First-principles data

Formula; Space group; Case; Functional; Remark; Surface energy [J/m2]
orthorhombic FeAl5(001) surface; No. 51; 13.9 Å film; r²SCAN+rVV10; -; 1.53
MoPt3Pd3; P63/m; (0001) surface, 9.0 Å film; optB88-vdW; doubtful: it includes the strain energy of another functional's geometry; 1.93
Sc5HfN6; C2/m; (010) surface, 4.7 Å film; HSE03; doubtful: it includes the strain energy of another functional's geometry; 3.14
tetragonal Ti4CoGe3(101) surface; No. 140; 6.6 Å film; DFT (r2SCAN); -; 1.87
cubic YPo(10-10) surface; No. 225; 3.8 Å film; PET-MAD-S 1.6 (machine-learned potential); -; 0.58
tetragonal Hf3Si2(100) surface; No. 127; 7.0 Å film; DFT (PBEsol); -; 2.59
tetragonal Ti5IrGa2(100) surface; No. 139; 11.3 Å film; hybrid DFT (HSE06); doubtful: it includes the strain energy of another functional's geometry; 1.98
AgBi2O3F; P21/m; (010) surface, 3.5 Å film; DFT (PBEsol); -; 0.33
CrB-type ScGa(100) surface; -; 15.8 Å film; hybrid DFT (HSE06); doubtful: it includes the strain energy of another functional's geometry; 1.65
Fe3PdNi6; P21/m; (001) surface, 8.2 Å film; DFT (r2SCAN); -; 2.07
hexagonal Y3PtPd2In3(10-10) surface; No. 189; 13.1 Å film; hybrid DFT (HSE06); doubtful: it includes the strain energy of another functional's geometry; 1.33
monoclinic Na2ZnPH(010) surface; No. 11; 9.9 Å film; hybrid DFT (HSE06); -; 0.52
ScAgGe; P-6m2; (11-20) surface, 4.3 Å film; hybrid DFT (HSE06); doubtful: it includes the strain energy of another functional's geometry; 1.10
NdCoSb2; P4/nmm; (100) surface, 4.3 Å film; vdW-DF2; doubtful: it includes the strain energy of another functional's geometry; 0.34
orthorhombic Ba2CdP2(100) surface; No. 36; 4.4 Å film; DFT (PBEsol); -; 0.61
tetragonal SrPdCuGe2(100) surface; No. 119; 4.3 Å film; BEEF-vdW; doubtful: it includes the strain energy of another functional's geometry; 0.84
tetragonal Ni4S(001) surface; No. 114; 7.5 Å film; DFT (PBEsol); -; 2.17
Ti8Ir2Ga; C2/m; (110) surface, 8.2 Å film; hybrid DFT (HSE06); doubtful: it includes the strain energy of another functional's geometry; 2.11
monoclinic ordered Rb0.2K0.8F(110) surface; No. 12; 10.8 Å film; DFT (PBEsol); -; 0.47
AgZn2AlSe4; I-42m; (100) surface, 8.6 Å film; r²SCAN+SOC; doubtful: it includes the strain energy of another functional's geometry; 0.65
hexagonal NiNbP2(11-20) surface; No. 194; 8.4 Å film; hybrid DFT (HSE06); doubtful: it includes the strain energy of another functional's geometry; 2.03
tetragonal LaRuAsO(100) surface; No. 129; 6.1 Å film; hybrid DFT (HSE06); doubtful: it includes the strain energy of another functional's geometry; 1.47
Pd6Ag5Bi; Cmmm; (010) surface, 18.7 Å film; DFT (PBEsol); -; 1.42
tetragonal Sc2FePt(110) surface; No. 123; 4.5 Å film; PET-OMat-S (machine-learned potential); -; 1.18
tetragonal Rh2CoSn(100) surface; No. 139; 4.0 Å film; DFT (PBEsol); -; 1.90
tetragonal Y2ScAg(110) surface; No. 123; 4.9 Å film; DFT (PBEsol); -; 0.98
orthorhombic GaAlNP(110) surface; No. 26; 12.1 Å film; hybrid DFT (HSE06); -; 0.73
rhombohedral Pd2NiSn4(10-11) surface; No. 166; 7.2 Å film; DFT (r2SCAN); -; 0.79
orthorhombic YZr5Zn6(001) surface; No. 71; 7.1 Å film; hybrid DFT (HSE06); doubtful: it includes the strain energy of another functional's geometry; 1.82
tetragonal CaNiRuGe2(100) surface; No. 119; 6.0 Å film; vdW-DF-C09; doubtful: it includes the strain energy of another functional's geometry; 1.84
tetragonal MgNi4As2(001) surface; No. 136; 9.1 Å film; DFT (r2SCAN); -; 1.51
orthorhombic Mn2Pt6Ni(001) surface; No. 69; 17.4 Å film; MACE-MPA-0 (machine-learned potential); not the ground state; 1.94